{"compound": "amorphous ternary oxide containing gallium and zinc in a mole ratio of 1 to 5", "system": "Zn atom (bonded to 4 O; 3.60 Å from the defect) at an O vacancy holding one H (charge +1; as H on metal; the missing O was bonded to 1 Ga and 2 Zn; nearest metals Zn at 1.7 Å, Zn at 1.8 Å, Ga at 2.9 Å, Zn at 3.0 Å and Zn at 3.5 Å)", "method": "r2SCAN", "remark": "such values missed their lab check; a learned potential made the glass", "quadrupole coupling C_Q of ⁶⁷Zn [MHz]": 21.9, "field-gradient asymmetry η": 0.47}